Computed values

gaseous SiMe2(OSiMe3), name: dimethyl(trimethylsiloxo)silicon by ωB97M-V without VV10//ωB97X-D3(BJ) → μ 0.77 D
carbon interstitial in the subsurface region of Pd(111), C areal density 1.7 nm⁻², energetically preferred site between 2.15 and 4.3 Å deep by rev-vdW-DF2 → vertical position of C above the clean surface's outermost atoms -3.32 Å, C–Pd NN distance 2.01 Å, Bader charge on C -0.28 e